Simulation summary

We ran DFT (LDA) on Ti2MoS5Se (Cm) (on the lattice of W2MoS5Se) and found that its theoretical band-gap energy is 0.00 eV.
When Ba3CaFe2Se9 (P3m1) is calculated with rMS-RPBEl (remark: not the ground state; doubtful: it includes the strain energy of another functional's geometry), the heat of formation is -0.95 eV atom⁻¹.
When D022 TaNi3 (-3.6% biaxial strain in the (001) plane) is calculated with DFT (LDA) (remark: without LO-TO splitting), the highest optical phonon frequency at Γ is 300 cm⁻¹.
When Mg2HfS3O (Cm) is calculated with DFT-PBEsol, the static ε_r is 12.5.